DFT results

1. tetragonal LaRhSi3 in I4mm: r²SCAN (remark: doubtful: the average over energy may be far from the value at the Fermi level itself, and can even change the other way) density of electronic states g(E) within roughly 0.4 eV on either side of the Fermi level 0.313 states/eV per atom
2. Mo2SeTe3 in Pmm2, P substituting for Te (site 1 of 3), 1 in 12: rev-vdW-DF2 lattice constant a 3.466 Å, b-axis length 13.66 Å, cell length c 5.997 Å, average distance from the dopant site to its 3 nearest neighbors 2.392 Å, ΔV/V (per-atom volumes) -2.192 %